DFT results

[HSE06 on r2SCAN geometries] amorphous In-Ga oxide (In:Ga = 2:1), Ga atom (neighbours O at 1.82, 1.84, 1.84 and 1.88 Å; nearest metal In at 3.05 Å; 4.82 Å from the defect) at an O vacancy (charge +1; the missing O was bonded to 2 In and 2 Ga; nearest metals Ga at 1.8 Å, Ga at 1.9 Å, In at 2.6 Å, In at 2.9 Å and Ga at 3.4 Å) (remark: not checked against measurements; a learned potential made the glass; this method's Ga and In couplings were 30 to 70% too small in two measured radicals; the isotropic part lacks core polarization; this form is never the stable one in HSE06): isotropic component of the ⁶⁹Ga hyperfine coupling tensor = 79.1 MHz, principal hyperfine parameter Aii(⁶⁹Ga), smallest by absolute value = 75.3 MHz, intermediate-magnitude principal value of the ⁶⁹Ga hyperfine tensor = 75.8 MHz, largest-magnitude principal component of the gallium-69 hyperfine interaction = 86.1 MHz